Crystal & Symmetry & Case & Theory & Remark & Result & observed \\
\hline
Zr$_{3}$S$_{2}$SeTe$_{3}$ & R3 & - & r²SCAN+rVV10 & - & lowest optical phonon at the zone centre (negative if imaginary) 72.03 cm⁻¹ & - \\
Zn$_{4}$SeS$_{2}$Te & Cm & - & GGA-PBEsol & - & mean electron effective mass 0.13 m_e & - \\
CdScSe$_{2}$ & R$\bar{3}$m & - & HISS & - & volume 23.1 Å³/atom & - \\
MAX-phase Mo$_{2}$GaC & - & - & HSE & - & volume 13.1 Å³/atom & - \\
diamond (C) & - & ε_[111] = -2.4%, uniaxial & DFT-LDA & - & static dielectric constant 5.7 & unstrained C (diamond, Fd-3m): static permittivity = 5.66 (single crystal, at 1 kHz) \\
GeSi5N8 & F-43m & at 2 GPa & GGA-PBEsol & - & volume 8.5 Å³/atom & - \\
MoSbBi & I4/mmm & under an applied pressure of 2 GPa & r²SCAN+D3(BJ) & - & lowest optical phonon at the zone centre (negative if imaginary) 17.26 cm⁻¹ & - \\
CsAcSeTe & R3m & ε_[0001] = -0.8%, uniaxial & PET-OMat-S (machine-learned potential) & - & lowest optical phonon at the zone centre (negative if imaginary) 45.23 cm⁻¹ & - \\
AgAuO$_{2}$ & Pmmm & - & GGA-PBEsol & - & lowest optical phonon at the zone centre (negative if imaginary) 71.56 cm⁻¹ & - \\
Ga$_{3}$BP$_{3}$Sb & P3m1 & - & TPSS & - & density of states within about 0.2 eV of the Fermi level 0.137 states/eV per atom & - \\
CaGeSeO$_{6}$ & P312 & - & DFT-LDA & doubtful: it includes the strain energy of another functional's geometry & formation energy -1.99 eV/atom & - \\
CsRb$_{2}$As & Fm$\bar{3}$m & - & r²SCAN & - & mean electron effective mass 0.17 m_e & - \\
AlSiSe & R-3m & - & rev-vdW-DF2 & - & bulk modulus 36 GPa & - \\
CdMoN2 & P63mc & - & HSE & - & formation energy -0.02 eV/atom & - \\
La$_{2}$Rh & P$\bar{3}$m1 & - & HSE & - & lowest optical phonon at the zone centre (negative if imaginary) 70.57 cm⁻¹ & - \\
Ag2InGaTe4 & I-42m & - & GGA-PBEsol & - & elastic constant C44 21.52 GPa; Poisson's ratio (Hill average) 0.353; longitudinal speed of sound in a polycrystal 3.342 km/s; transverse speed of sound in a polycrystal 1.593 km/s; elastic Debye temperature 169.1 K & - \\
Sr₆SeSTe₄ & No. 12 & - & r²SCAN & - & mean electronic relative permittivity 5.109; long-wavelength refractive index (mean over directions) 2.260 & - \\
Ba$_{3}$SrSbBr$_{5}$ & Imm2 & - & GGA-PBEsol & - & formation energy -2.05 eV/atom & - \\
MgCd$_{2}$STe$_{2}$ & Cm & - & PET-OMAD-S (machine-learned potential) & - & shear modulus (Hill average) 13.91 GPa; Young's modulus (Hill average) 37.70 GPa; Poisson's ratio (Hill average) 0.355; longitudinal speed of sound in a polycrystal 3.552 km/s; transverse speed of sound in a polycrystal 1.685 km/s; elastic Debye temperature 181.0 K & - \\
Cu3Ni3Sn2 & Fmmm & +1.5% biaxial strain in the (100) plane & GGA-PBEsol & doubtful & energy relative to the unstrained cell 2.684 meV/atom & - \\
Ga2AlP2As & Imm2 & - & r²SCAN & - & lattice constant a 3.909 Å; lattice constant b 11.73 Å; lattice constant c 5.529 Å; density 3.973 g/cm³; mean distance to the nearest neighbour 2.376 Å & - \\
TlAlPAs & Cm & - & MVS & - & mean electron effective mass 0.15 m_e & - \\
Ca4Po3Te & Pm-3m & +1.2% biaxial strain in the (001) plane & GGA-PBEsol & - & volume 33.7 Å³/atom & - \\
Li6PO5I & F-43m & - & r²SCAN+D3(BJ)-ATM & - & lowest optical phonon at the zone centre (negative if imaginary) 130.4 cm⁻¹; mean electronic relative permittivity 2.968; long-wavelength refractive index (mean over directions) 1.723; birefringence (extraordinary less ordinary index) 0.000 & - \\